Calculated properties

With DFT-r2SCAN, we obtain for CoIrNi6Ge4Si4 (space group No. 6) (remark: doubtful: it includes the strain energy of another functional's geometry) an energy relative to the composition-weighted average of CoNi3Ge2Si2 and IrNi3Ge2Si2 in their Pm forms of 0.627 meV/atom.